DFT results

Crystal & Space group & System & Functional & Remark & Result \\
\hline
Lu$_{3}$Se$_{2}$S$_{2}$ & P$\bar{1}$ & - & GGA-PBEsol & - & density of states within about 0.4 eV of the Fermi level 0.220 states/eV per atom \\
Cr3Pt2Au3 & Cmmm & - & r²SCAN & not the ground state & density of states within about 0.4 eV of the Fermi level 0.712 states/eV per atom; spin polarisation near the Fermi level 60.07 %; shear modulus (Hill average) 47.51 GPa; Young's modulus (Hill average) 129.4 GPa; largest spin moment on one atom 3.806 μB; energy of mixing from Cr3Pt5 and Cr3Au5 in the Cmmm structure 33.52 meV/atom \\
intermetallic Ag$_{3}$Al$_{4}$ & R3 & neutral Ag$_\text{Al}$ defect (site 1 of 2), 28 atoms/cell & HSE & - & density of states within about 0.4 eV of the Fermi level 0.281 states/eV per atom \\
calcium platinum palladium silicide Ca$_{2}$PtPd$_{3}$Si$_{4}$ & C222 & Al$_\text{Si}$ defect (site 3 of 3), 1/12 substitution & SOGGA & - & density of states within about 0.4 eV of the Fermi level 0.448 states/eV per atom \\
intermetallic PtAg$_{7}$ & Fm$\bar{3}$m & - & r²SCAN & - & density of states within about 0.4 eV of the Fermi level 0.231 states/eV per atom \\
iron aluminum germanide Fe$_{2}$AlGe & Pm$\bar{3}$m & Pb$_\text{Ge}$ defect (site 1 of 2), 1/8 substitution & AM05 & - & density of states within about 0.4 eV of the Fermi level 0.909 states/eV per atom; spin polarisation near the Fermi level -23.18 %; net spin moment of the cell 3.279 μB; largest spin moment on one atom 0.351 μB \\
intermetallic W$_{3}$Ru & Pm$\bar{3}$n & Nb$_\text{W}$ defect, 1/24 substitution & HSE & - & density of states within about 0.4 eV of the Fermi level 0.760 states/eV per atom \\
hafnium zinc cobalt nitride Hf$_{6}$Zn$_{5}$CoN$_{2}$ & R$\bar{3}$m & large pair separation & r2SCAN+SOC & - & density of states within about 0.4 eV of the Fermi level 0.498 states/eV per atom \\
intermetallic Ta$_{4}$Pt & I4/m & - & GGA-PBEsol & - & density of states within about 0.4 eV of the Fermi level 0.747 states/eV per atom \\
intermetallic Y$_{5}$AgIn$_{4}$ & P4/mmm & - & vdW-DF3-opt2 & - & density of states within about 0.4 eV of the Fermi level 0.742 states/eV per atom \\
palladium zirconium molybdenum selenide PdZrMoSe$_{6}$ & Cm & neutral v$_\text{Se}$ defect (site 4 of 6), 27 atoms/cell & r2SCAN+SOC & - & density of states within about 0.4 eV of the Fermi level 0.317 states/eV per atom \\
manganese cobalt germanide Mn$_{2}$CoGe & F$\bar{4}$3m & Nb$_\text{Ge}$ defect, 1/8 substitution & GGA-PBEsol & doubtful & density of states within about 0.4 eV of the Fermi level 0.796 states/eV per atom; spin polarisation near the Fermi level 63.62 %; net spin moment of the cell 24.99 μB; largest spin moment on one atom 2.880 μB \\
InAlBSb3 & Imm2 & - & GGA-PBEsol & - & density of states within about 0.4 eV of the Fermi level 0.123 states/eV per atom; shear modulus (Hill average) 28.03 GPa; Young's modulus (Hill average) 72.60 GPa; Poisson's ratio (Hill average) 0.295; longitudinal speed of sound in a polycrystal 4.238 km/s; transverse speed of sound in a polycrystal 2.285 km/s \\
hafnium copper silicide HfCu$_{2}$Si$_{2}$ & I4/mmm & Pb$_\text{Si}$ defect, 1/10 substitution & r2SCAN-L & - & density of states within about 0.4 eV of the Fermi level 0.301 states/eV per atom \\
MgNiSi & I4/mmm & Al substituting for Si, 1 in 10 & HSE & - & density of states within about 0.4 eV of the Fermi level 0.340 states/eV per atom \\
indium gallium antimonide In$_{3}$GaSb$_{4}$ & C2 & - & HSEsol & - & density of states within about 0.4 eV of the Fermi level 0.370 states/eV per atom \\